| Formula | Symmetry | System | lab value | Theory | Calculated energy gap [eV] |
|---|---|---|---|---|---|
| Zr6NiGa2 | P-62m | at 6 gigapascals | - | HSE06 hybrid DFT | 0.00 |
| Sr3Sc2O6 | I4/mmm | -1.2% equibiaxial strain in (001) | - | r2SCAN meta-GGA | 2.97 |
| rock-salt BaTe | - | - | - | r²SCANh | 2.47 |
| fluorite CdF2 | Fm-3m | - | band gap 8.0 eV (approximate value) | evGW@r²SCAN | 6.91 |